Computed values

We ran r2SCAN meta-GGA on Sr2LaBiO6 in R-3 and found that its root-mean-square displacement of oxygen along the c axis at 298 K is 0.127 Å and its O RMS displacement ⊥ c at 298 K is 0.108 Å.